Computed values

Ra<sub>2</sub>ZrO<sub>4</sub> in P2<sub>1</sub>/c, #14 by DFT-HSE06 → volume 20.7 Å3/atom